We ran r2SCAN+rVV10 on MgSrBaAsP (Cmc2_1) and found that its electrons per atom (filled shells, Ba 5p) is 6.0, its band centre from the valence band top (filled shells, Ba 5p) is -13.13 eV, its electrons per atom (filled shells, As 4s) is 1.8, its band centre from the valence band top (filled shells, As 4s) is -9.42 eV, its electrons per atom (filled shells, As 4p) is 5.0 and its band centre from the valence band top (filled shells, As 4p) is -1.32 eV. We ran r2SCAN+rVV10 on Cs2YPuS4 (P2/m) and found that its electrons per atom (filled shells, Cs 5p) is 5.9, its band centre from the valence band top (filled shells, Cs 5p) is -9.42 eV, its electrons per atom (filled shells, Y 4d) is 1.7, its electrons per atom (filled shells, Pu 6d) is 2.0, its electrons per atom (filled shells, Pu 5f) is 5.3 and its band centre from the valence band top (filled shells, Pu 5f) is -0.70 eV. We ran DFT-r2SCAN on La3Co2Ge2 (lanthanum cobalt germanide) (Immm) and found that its electrons per atom (filled shells, La 5d) is 2.2, its band centre from the Fermi level (filled shells, La 5d) is -1.93 eV, its electrons per atom (filled shells, La 4f) is 0.2, its band centre from the Fermi level (filled shells, La 4f) is -1.38 eV, its electrons per atom (filled shells, Co 3d) is 7.8 and its band centre from the Fermi level (filled shells, Co 3d) is -2.04 eV. We ran r2SCAN+rVV10 on BaHf4S8 (R-3m) and found that its electrons per atom (filled shells, Ba 5p) is 6.0, its band centre from the Fermi level (filled shells, Ba 5p) is -14.21 eV, its electrons per atom (filled shells, Hf 5d) is 2.8, its electrons per atom (filled shells, S 3p) is 4.7 and its band centre from the Fermi level (filled shells, S 3p) is -4.33 eV. We ran DFT-r2SCAN on MgPtBi (F-43m) and found that its electrons per atom (filled shells, Pt 5d) is 9.3, its band centre from the Fermi level (filled shells, Pt 5d) is -3.29 eV, its electrons per atom (filled shells, Bi 6s) is 1.8, its band centre from the Fermi level (filled shells, Bi 6s) is -11.24 eV, its electrons per atom (filled shells, Bi 6p) is 3.7 and its band centre from the Fermi level (filled shells, Bi 6p) is -3.37 eV. When Ce2NiIr intermetallic (P2_1/m) is calculated with DFT-r2SCAN, the electrons per atom (filled shells, Ir 5d) is 7.9 and the band centre from the Fermi level (filled shells, Ir 5d) is -3.01 eV. When Ba2Pt4GaSb3 (barium platinum gallium antimonide) (P-4m2) is calculated with DFT-r2SCAN, the electrons per atom (filled shells, Ba 5p) is 6.0, the band centre from the Fermi level (filled shells, Ba 5p) is -13.41 eV, the electrons per atom (filled shells, Pt 5d) is 9.2, the band centre from the Fermi level (filled shells, Pt 5d) is -3.38 eV, the electrons per atom (filled shells, Ga 4s) is 1.4 and the band centre from the Fermi level (filled shells, Ga 4s) is -6.26 eV. When Rh4Sn3Sb (Pm) is calculated with DFT-r2SCAN, the electrons per atom (filled shells, Sb 5s) is 1.5, the band centre from the Fermi level (filled shells, Sb 5s) is -10.04 eV, the electrons per atom (filled shells, Sb 5p) is 3.1 and the band centre from the Fermi level (filled shells, Sb 5p) is -3.94 eV. We ran r2SCAN+rVV10 on Bi2WO4(TeO3)2 (C2/c) and found that its electrons per atom (filled shells, Te 5s) is 1.4, its band centre from the valence band top (filled shells, Te 5s) is -8.11 eV, its electrons per atom (filled shells, Te 5p) is 1.9, its band centre from the valence band top (filled shells, Te 5p) is -4.27 eV, its electrons per atom (filled shells, O 2p) is 4.9 and its band centre from the valence band top (filled shells, O 2p) is -2.84 eV. We ran DFT-r2SCAN on Au5As3 (Amm2) and found that its electrons per atom (filled shells, Au 5d) is 9.6, its band centre from the Fermi level (filled shells, Au 5d) is -4.41 eV, its electrons per atom (filled shells, As 4s) is 1.8, its band centre from the Fermi level (filled shells, As 4s) is -11.03 eV, its electrons per atom (filled shells, As 4p) is 3.4 and its band centre from the Fermi level (filled shells, As 4p) is -3.93 eV. We ran r2SCAN+rVV10 on Li2CsTeCl (I4mm) and found that its electrons per atom (filled shells, Cl 3p) is 5.8 and its band centre from the valence band top (filled shells, Cl 3p) is -3.79 eV. We ran r2SCAN+rVV10 on Sn3O2F2 (Pnma) and found that its electrons per atom (filled shells, Sn 5s) is 1.6, its band centre from the valence band top (filled shells, Sn 5s) is -4.46 eV, its electrons per atom (filled shells, Sn 5p) is 1.2, its band centre from the valence band top (filled shells, Sn 5p) is -3.29 eV, its electrons per atom (filled shells, O 2p) is 5.0 and its band centre from the valence band top (filled shells, O 2p) is -4.25 eV. We ran DFT-r2SCAN on LaIrPt intermetallic (Imma) and found that its electrons per atom (filled shells, Pt 5d) is 8.8 and its band centre from the Fermi level (filled shells, Pt 5d) is -3.77 eV. When SrAgZn intermetallic (Pnma) is calculated with DFT-r2SCAN, the electrons per atom (filled shells, Ag 4d) is 9.9, the band centre from the Fermi level (filled shells, Ag 4d) is -5.06 eV, the electrons per atom (filled shells, Zn 3d) is 10 and the band centre from the Fermi level (filled shells, Zn 3d) is -7.43 eV. We ran r2SCAN+U on Tl2Co3ScF12 (thallium cobalt scandium fluoride) (C2/m) and found that its electrons per atom (filled shells, Tl 6s) is 1.9, its band centre from the Fermi level (filled shells, Tl 6s) is -3.35 eV, its electrons per atom (filled shells, Tl 6p) is 0.3, its band centre from the Fermi level (filled shells, Tl 6p) is -3.96 eV, its electrons per atom (filled shells, Co 3d) is 6.9 and its band centre from the Fermi level (filled shells, Co 3d) is -3.56 eV. When LaSc4Au5 intermetallic (P4/mmm) is calculated with DFT-r2SCAN, the electrons per atom (filled shells, La 5d) is 2.4, the band centre from the Fermi level (filled shells, La 5d) is -2.05 eV, the electrons per atom (filled shells, La 4f) is 0.2, the band centre from the Fermi level (filled shells, La 4f) is -1.76 eV, the electrons per atom (filled shells, Sc 3d) is 1.8 and the band centre from the Fermi level (filled shells, Sc 3d) is -2.48 eV.